{"compound": "Ge2Si", "space_group": "No. 139", "method": "DFT-PBE", "remark": "doubtful", "electronic DOS in a window of about ±0.2 eV centered on the Fermi energy [states/eV per atom]": 0.437}
{"compound": "A15 Cr3Ge", "system": "-2% biaxial strain in the (001) plane", "method": "DFT-PBE", "electronic DOS in a window of about ±0.2 eV centered on the Fermi energy [states/eV per atom]": 0.755, "energy relative to the unstrained structure [meV/atom]": 16.46, "average in-plane normal stress (+ tensile, − compressive) [GPa]": -10.65}
{"compound": "gamma-Nb4N3", "space_group": "No. 139", "system": "+1% biaxial strain in the (100) plane", "method": "DFT-PBEsol", "electronic DOS in a window of about ±0.2 eV centered on the Fermi energy [states/eV per atom]": 0.403, "energy relative to the unstrained structure [meV/atom]": 5.129, "average in-plane normal stress (+ tensile, − compressive) [GPa]": 7.031}
{"compound": "BaSnO2S", "space_group": "P4/mmm", "system": "at 2 GPa", "method": "PBE+D3", "remark": "doubtful", "electronic DOS in a window of about ±0.2 eV centered on the Fermi energy [states/eV per atom]": 0.083}
{"compound": "NbPtSe4", "space_group": "No. 10", "system": "at 2 GPa", "method": "PBE+D3(BJ)", "electronic DOS in a window of about ±0.2 eV centered on the Fermi energy [states/eV per atom]": 0.629}
{"compound": "WNb", "space_group": "Pm-3m", "system": "at 8 GPa", "method": "DFT-PBEsol", "electronic DOS in a window of about ±0.2 eV centered on the Fermi energy [states/eV per atom]": 0.532, "Fermi-surface average of vF [10⁵ m/s]": 8.901}
{"compound": "Sc6SnB2Sb", "space_group": "No. 123", "method": "DFT-PBEsol", "electronic DOS in a window of about ±0.2 eV centered on the Fermi energy [states/eV per atom]": 0.365}
{"compound": "CoCuGeSi", "space_group": "No. 26", "system": "+2.4% uniaxial strain along [010]", "method": "DFT-PBEsol", "electronic DOS in a window of about ±0.2 eV centered on the Fermi energy [states/eV per atom]": 0.345, "energy relative to the unstrained structure [meV/atom]": 2.929, "uniaxial normal stress (compression negative) [GPa]": 3.182}
{"compound": "GaAlNAs", "space_group": "No. 156", "system": "-1% biaxial strain in the (0001) plane", "method": "rSCAN", "electronic DOS in a window of about ±0.2 eV centered on the Fermi energy [states/eV per atom]": 0.095}
{"compound": "ZnB4Ge", "space_group": "No. 47", "system": "on the lattice of ZnB4Sn", "method": "TPSS", "electronic DOS in a window of about ±0.2 eV centered on the Fermi energy [states/eV per atom]": 0.241}
{"compound": "NbGeCSi", "space_group": "P3m1", "method": "vdW-DF-cx", "electronic DOS in a window of about ±0.2 eV centered on the Fermi energy [states/eV per atom]": 0.341, "Fermi-surface average of vF [10⁵ m/s]": 5.936}
{"compound": "Pb2ZnSeTe2", "space_group": "No. 107", "method": "DFT (LDA)", "remark": "doubtful", "electronic DOS in a window of about ±0.2 eV centered on the Fermi energy [states/eV per atom]": 0.103}